Computed values

Measurements on LaFe4As12 (Im-3) find a band gap of 0 eV (a metal, no gap). filled skutterudite LaFe4As12 in Im-3 was studied in r²SCAN, where its calculated energy gap equals 0.00 eV. Na2CO3 in P63/mcm was studied in GGA-PBE, where its net spin moment equals 0.00 μB/atom. Within GGA-PBE, chalcopyrite BeCN2 in I-42d is found to have a mass per unit volume of 3.29 g cm⁻³, a signed distance to the hull of all other phases (positive above) of 85 meV/atom and a cohesive energy of 5.89 eV atom⁻¹. Br1 O1 Tl3 in P6_3/mmc was studied in r2SCAN+rVV10, where its net spin moment equals 0.00 μB/atom. B2 Be5 F16 in C2 was studied in r²SCAN, where its E_form equals -3.31 eV atom⁻¹. CsNaTe in P4/nmm was studied in DD-r2SCANH with spin-orbit coupling, where its E_g^dir − E_g (DD-r2SCANH) equals 0.11 eV. S2 Ti1 Tl1 in R3m was studied in r2SCAN+rVV10, where its E_form equals -1.22 eV atom⁻¹. chalcopyrite LiAlTe2 was studied in LDA, where its mass per unit volume equals 4.23 g cm⁻³.